{"formula": "platinum pernitride", "sg": "Pa-3, cubic", "case": "mobile electrons", "xc": "HSE06 + spin-orbit coupling", "highest power factor over relaxation time (300 K) [×10¹⁰ W/(m K² s)]": 73, "highest power factor over relaxation time (600 K) [×10¹⁰ W/(m K² s)]": 170, "highest power factor over relaxation time (900 K) [×10¹⁰ W/(m K² s)]": 220}
{"formula": "defect chalcopyrite mercury gallium telluride", "sg": "I-4, tetragonal", "case": "at 600 K", "xc": "r²SCAN+rVV10", "lattice thermal conductivity [W/(m K)]": 0.90, "isotopically pure lattice thermal conductivity [W/(m K)]": 0.91, "lattice thermal conductivity in 100 nm grains [W/(m K)]": 0.61, "lattice thermal diffusivity [mm²/s]": 0.70, "isochoric heat capacity [MJ/(m³ K)]": 1.29, "heat capacity weighted anharmonic linewidth percent of frequency": 3.5}
{"formula": "Ba2PrSbO6", "sg": "R-3", "xc": "r2SCAN meta-GGA", "nearest neighbours (Sb–O) [Å]": 2.00, "nearest neighbours (Pr–O) [Å]": 2.35, "nearest neighbours (Ba–O) [Å]": 2.78}
{"formula": "perovskite dysprosium chromite", "xc": "r²SCAN+U", "remark": "4f levels left out", "energy above hull [meV/atom]": 0.0, "density [g/cm³]": 7.99, "net moment without 4f moments [μB per formula unit]": 0.00, "observed": "density 7850 kg/m³"}
{"formula": "SrSnSeS", "sg": "Pmm2, orthorhombic", "case": "mobile electrons", "xc": "HSE06 + spin-orbit coupling", "highest power factor over relaxation time (with a coefficient of at least 100 microvolt per K, 300 K) [×10¹⁰ W/(m K² s)]": 2.0, "highest power factor over relaxation time (with a coefficient of at least 100 microvolt per K, 600 K) [×10¹⁰ W/(m K² s)]": 7.2, "highest power factor over relaxation time (with a coefficient of at least 100 microvolt per K, 900 K) [×10¹⁰ W/(m K² s)]": 18}
{"formula": "BaVSi2O7", "sg": "Cmcm, orthorhombic", "case": "at 600 K", "xc": "r²SCAN+U", "frequency below which heat is carried (50%) [cm-1]": 68, "frequency below which heat is carried (90%) [cm-1]": 418}
{"formula": "beryllium diphosphide", "sg": "C2/c, monoclinic", "case": "holes in the valence band", "xc": "HSE06 + spin-orbit coupling", "highest power factor over relaxation time (with a coefficient of at least 100 microvolt per K, 300 K) [×10¹⁰ W/(m K² s)]": 9.4}
{"formula": "Ga5P3Se3", "sg": "Pmm2", "case": "electrons", "xc": "r²SCAN + spin-orbit coupling", "Seebeck coefficient at 300 K (doping 1e+18 per cm³) [μV/K]": -315, "Seebeck coefficient at 300 K (doping 1e+19 per cm³) [μV/K]": -141, "Seebeck coefficient at 300 K (doping 1e+20 per cm³) [μV/K]": -70, "Seebeck coefficient at 300 K (doping 1e+21 per cm³) [μV/K]": -44}
{"formula": "Ba2MgO3", "sg": "C2/c", "case": "electrons", "xc": "r²SCAN + spin-orbit coupling", "Seebeck coefficient at 300 K (doping 1e+18 per cm³) [μV/K]": -610, "Seebeck coefficient at 300 K (doping 1e+19 per cm³) [μV/K]": -413, "Seebeck coefficient at 300 K (doping 1e+20 per cm³) [μV/K]": -221, "Seebeck coefficient at 300 K (doping 1e+21 per cm³) [μV/K]": -62}
{"formula": "Ti3B4", "sg": "Immm", "xc": "r2SCAN meta-GGA", "volume [Å³ per atom]": 9.7}
{"formula": "La3ONSe2", "sg": "C2/m", "case": "at 600 K", "xc": "r2SCAN meta-GGA", "cubic forces at classical thermal displacements percent of harmonic": 22, "four phonon percent of heat carrying phonons scattering": 17, "tunnelling percent of conductivity": 17}
{"formula": "Sr4AlNbO8 (strontium aluminum niobium oxide)", "sg": "P21/c, monoclinic", "xc": "HSE06 hybrid DFT", "electronic permittivity": 3.48, "refractive index": 1.86, "birefringence": 0.022, "reflectance below the gap": 0.091, "electronic polarisability [Å³ per formula unit]": 22.0}